DFT results

The Au_Si defect (10-fold site) in Ta₅Si₃ [Fmmm, no. 69] (substituted fraction x = 1/12) was studied in TM (remark: doubtful: it includes the strain energy of another functional's geometry), where its ΔE_sub equals 1.5 eV.

The I_Se defect in 1T-VSe₂ [P3̄m1, no. 164] (substituted fraction x = 1/18) was studied in rVV10, where its electronic density of states near the Fermi level (within about 0.4 eV) equals 0.690 states/eV per atom, its spin polarisation near the Fermi level equals 16.12 %, its net spin magnetisation per cell equals 3.478 μ_B and its max. atomic spin moment m_s equals 0.873 μ_B.

The (110) surface of Ti4Nb4Rh [I4/mmm] (13.6 Å film) was studied in r2SCAN meta-GGA, where its average nearest-neighbor distance ⟨d_NN⟩ equals 2.677 Å, its film thickness measured between the outermost atomic centers equals 11.43 Å and its closest atom–atom distance equals 2.562 Å.

The Pd_Rh defect in Ca₂Rh₃P [R3̄m, no. 166] (substituted fraction x = 1/12) was studied in SCAN+rVV10, where its electronic density of states near the Fermi level (within about 0.4 eV) equals 0.449 states/eV per atom.

Na7PbLi8S8 [C2/m] (close pair) was studied in DFT (PBEsol), where its pair binding energy (negative = bound) equals -1.067 eV.

Within r2SCAN+SOC, the Cu_Mg defect (12-fold site) in Mg₂Si [Pnma, no. 62] (substituted fraction x = 1/16) (remark: doubtful: it includes the strain energy of another functional's geometry) is found to have a ΔE_sub of 0.3 eV.

Within HSE06 hybrid DFT, the (110) facet of MgZrPtPd [F4̄3m, no. 216] (d_slab = 6.9 Å) is found to have a work function φ of 4.1 eV.

TiCo₂Al₃ [P4/mmm, no. 123] was studied in MS-B86bl, where its electronic density of states near the Fermi level (within about 0.4 eV) equals 0.538 states/eV per atom.

Within r2SCAN meta-GGA, the La_Mg⁰ defect (next to 2 Cu, 5 La, 4 Mg and 1 Pt) in Mg₄La₂PtCu [Amm2, no. 38] (32 atoms per supercell) is found to have an electronic density of states near the Fermi level (within about 0.4 eV) of 0.623 states/eV per atom.

A 2D sheet of In₂S₃ [Cm, no. 8] (3L) was studied in mTASK, where its direction-averaged hole mass m_h (harmonic mean) equals 0.826 mₑ.

AgAuN2O6 [P2] was studied in r2SCAN meta-GGA (remark: doubtful), where its direction-averaged hole mass m_h (harmonic mean) equals 2.530 mₑ.

Within SevenNet-0+D3(BJ) (machine-learned potential), a 2D sheet of RhSeI [P2₁/m, no. 11] (2L) is found to have an energy of cleavage of 0.4 J/m2.

Within rSCAN, the Ag_Pt⁰ defect in Mo₆PtAg [Pm3̄, no. 200] (32 atoms per supercell) is found to have an electronic density of states near the Fermi level (within about 0.4 eV) of 0.856 states/eV per atom.

Ni₂CuIn₂ [P3m1, no. 156] was studied in SevenNet-0 (machine-learned potential), where its min. optical phonon freq. at Γ (imag. as negative) equals 71.63 1/cm.

A film, in (100) orientation, of ThPd₂Ge₂ (thickness ≈ 8 Å, Si substituted for the outermost Ge) was studied in DFT (PBEsol), where its computed E_g equals 0.0 eV.

Within r2SCAN meta-GGA, the (100) surface of ZrAu3 [Pmmn] (4.8 Å film) is found to have a surface energy σ of 1.1 J/m2.

Within r2SCAN meta-GGA, the Vac_Mn⁰ defect in MnCoB₂ [Pmc2₁, no. 26] (32 atoms per supercell) is found to have an electronic density of states near the Fermi level (within about 0.4 eV) of 0.490 states/eV per atom, a spin polarisation near the Fermi level of -34.33 %, a net spin magnetisation per cell of 15.59 μ_B and a max. atomic spin moment m_s of 2.393 μ_B.

Rb₂AuBi [Cmcm, no. 63] was studied in LC-ωPBE, where its computed largest eigenvalue gap in the neighborhood of the Fermi level equals 5.892 eV and its computed energy gap between occupied and unoccupied states equals 5.892 eV.

The Sc_W defect (site 1 of 3) in W₃MoS₅Te₃ [P3m1, no. 156] (substituted fraction x = 1/9) was studied in r2SCAN+rVV10, where its lattice constant a equals 3.318 Å, its c-axis lattice parameter equals 26.26 Å, its mean dopant-site bond length (CN = 6) equals 2.662 Å and its ΔV_atom/V_atom equals 1.216 %.

The (010) facet of AgGaO₂ [Pna2₁, no. 33] (d_slab = 7.1 Å) was studied in HSE06 hybrid DFT, where its E_vac − E_VBM equals 6.8 eV.

A film, in (001) orientation, of Ni₅GeAs₂ (approximately 11 Å thick, indexed in the ordered unit cell, with Sb on the outermost As sites) was studied in HSE06 hybrid DFT, where its electronic density of states near the Fermi level (within about 0.2 eV) equals 0.332 states/eV per atom.

Within r2SCAN meta-GGA, NiPt₂I₉ [P321, no. 150] (remark: doubtful: it includes the strain energy of another functional's geometry) is found to have a heat of formation of -0.2 eV atom⁻¹.

Within r2SCAN meta-GGA, the (100) facet of Mg₄Ag₃ [I4/mmm, no. 139] (d_slab = 8.3 Å) is found to have a work function φ of 3.7 eV.

Within TM, the Pb_Al defect in Ti₃Al [I4/mmm, no. 139] (substituted fraction x = 1/9) (remark: doubtful: it includes the strain energy of another functional's geometry) is found to have a ΔE_sub of 0.6 eV.